Simulation summary

formula & symmetry & case & theory & result \\
\hline
SbInTe2 & R-3m & - & BEEF-vdW & volume 34.5 Å³/atom \\
AgCuIn2Te4 & I-4 & at 2 GPa & r2SCAN & lowest optical phonon at the zone centre (negative if imaginary) 35.59 cm⁻¹ \\
ZrTi2Ni3Si3 & P3m1 & -1.5% biaxial strain in the (0001) plane & r2SCAN & lowest optical phonon at the zone centre (negative if imaginary) 126.1 cm⁻¹ \\
Ba2ZnSeO6 & Fm-3m & - & B1WC & calculated smallest direct gap 1.228 eV \\